DFT results

Within r2SCAN, CoPtSn<sub>8</sub> (C222) is found to have a density of states within about 0.2 eV of the Fermi level of 0.389 states/eV per atom.
Within MS-B86bl, ZnSnAs<sub>2</sub> (zinc tin arsenide) (Cm) is found to have a density of states within about 0.2 eV of the Fermi level of 0.049 states/eV per atom.
Within MS-PBEl, L12 VRh<sub>3</sub> (+1.6% (001) biaxial strain, out-of-plane dimension fixed) (remark: doubtful: the average over energy may be far from the value at the Fermi level itself, and can even change the other way) is found to have a density of states within about 0.2 eV of the Fermi level of 0.533 states/eV per atom.
LaCu<sub>2</sub>Ga<sub>2</sub> (P4/nmm) was studied in r2SCAN, where its density of states within about 0.2 eV of the Fermi level equals 0.592 states/eV per atom.